| formula | method | remark | E_TS − E_IS, with the adsorbed reactant as initial state [eV] |
|---|---|---|---|
| decomposition of chemisorbed or physisorbed CH₃NC(CH₃)NCH to surface-bound CH₃NC(CH₃)NC and H on Co/Si-terminated CoSi(100) | optB88-vdW//rev-vdW-DF2 | the same calculation in rev-vdW-DF2 missed its lab check; the saddle has no imaginary mode on a rigid slab; a much lower path may exist | 1.16 |